DFT results

PBEsol on HSE06 geometries predicts that a C–S defect pair (C(O)–S(O)) in β-gallium oxide (charge +1, spin 1/2, on the O site with 3 Ga at a mean 1.91 Å and the O site with 3 Ga at a mean 1.91 Å, about C1 symmetry, nucleus: Ga with 5 O at 1.92 to 2.09 Å and 1 S at 2.35 Å, 3.32 Å from the atom with the most spin) (remark: this charge is never the stable one; the isotropic part lacks core polarization) has an isotropic hyperfine parameter a(⁶⁹Ga) of 56.9 MHz and a ⁶⁹Ga anisotropic hyperfine parameter b (A∥ = a + 2b) of 3.58 MHz. r2SCAN on HSE06 geometries gives a Zr substitutional on Ga (Zr(Ga)) in cubic gallium phosphide (charge -1, spin 1, about Td symmetry, nucleus: Ga with 4 P at 2.35 to 2.36 Å, 7.72 Å from the atom with the most spin, mean of 12 alike) (remark: the isotropic part lacks core polarization; in a test radical the isotropic part was over 25% off the all-electron value) an isotropic hyperfine parameter a(⁶⁹Ga) of 5.37 MHz and a ⁶⁹Ga anisotropic hyperfine parameter b (A∥ = a + 2b) of 0.20 MHz. PBEsol on HSE06 geometries predicts that Mn on Ga's site next to P on N's site in wurtzite GaN (P63mc) (charge 0, spin 2, about C3v symmetry, nucleus: Ga with 4 N at 1.93 to 1.98 Å, 2.86 Å from the atom with the most spin, mean of 3 alike) (remark: the isotropic part lacks core polarization) has an isotropic hyperfine parameter a(⁶⁹Ga) of 9.14 MHz and a ⁶⁹Ga anisotropic hyperfine parameter b (A∥ = a + 2b) of 0.72 MHz. HSE06 gives C on As's site next to a vacancy of As in zinc-blende GaAs (F-43m) (charge +1, spin 1/2, about Cs symmetry, nucleus: Ga with 4 As at 2.45 to 2.47 Å, 3.99 Å from the atom with the most spin) (remark: this charge is never the stable one; the isotropic part lacks core polarization) an isotropic hyperfine parameter a(⁶⁹Ga) of 47.1 MHz and a ⁶⁹Ga anisotropic hyperfine parameter b (A∥ = a + 2b) of 4.02 MHz.